Calculated properties

Formula & Space group & Case & Functional & Remark & Result \\
\hline
Na$_6$MnCl$_8$ & Fm-3m, No. 225 & magnesium substituting for sodium, 8.33% Mg-doped & PBE & doubtful: the moment doesn't fit the electron count, so bands are partly filled on this k-mesh & cell spin magnetic moment 9.111 Bohr magnetons; maximum local spin moment 4.120 Bohr magnetons \\
TaSiAs(100) surface & P4/nmm, No. 129 & 5.2 Å thick layer & PBEsol & - & N(E) within ~0.2 eV of E$_F$ 0.811 states/eV per atom \\